Computed values

α-aluminium oxide, Ge-H pair (Ge_{Al}–H_{i}), charge -1, spin 1/2, about C3 symmetry, nucleus: O with 3 Al at 1.80 to 1.90 Å, 2.46 Å from the atom with the most spin, mean of 3 alike; r2SCAN on HSE06 geometries (remark: in a test radical the isotropic part was over 25% off the all-electron value); isotropic ¹⁷O hyperfine coupling a: -53.8 MHz; axial ¹⁷O hyperfine coupling b (A∥ = a + 2b): -10.5 MHz
quartz (silicon dioxide) (P3221), Si vacancy defect, charge -3, spin 1/2, about C1 symmetry, nucleus: O with 1 Si at 1.61 Å, with the most spin; r2SCAN on HSE06 geometries (remark: HSE06, which gave the structure, may spread the hole too far; in a test radical the isotropic part was over 25% off the all-electron value); isotropic ¹⁷O hyperfine coupling a: -104 MHz; axial ¹⁷O hyperfine coupling b (A∥ = a + 2b): -98.1 MHz
monoclinic hafnium dioxide (P21/c), Ni-on-Hf substitution, charge +2, spin 1, about C1 symmetry, nucleus: O with 3 Hf at 2.14 to 2.20 Å, 2.58 Å from the atom with the most spin; r2SCAN on HSE06 geometries (remark: a lower, rearranged state exists; in a test radical the isotropic part was over 25% off the all-electron value); isotropic ¹⁷O hyperfine coupling a: -44.2 MHz; axial ¹⁷O hyperfine coupling b (A∥ = a + 2b): -53.9 MHz